Calculated properties

amorphous GeSiAsTeSe (atomic ratio Ge:Si:As:Te:Se = 18:15:27:32.8:7.2) / hybrid DFT (HSE06) (remark: a learned potential made the glass) / calculated gap without tail states 1.57 eV
amorphous As24Sb13Ge11.5Se25.8Te25.8 / hybrid DFT (HSE06) (remark: a learned potential made the glass) / calculated gap without tail states 1.63 eV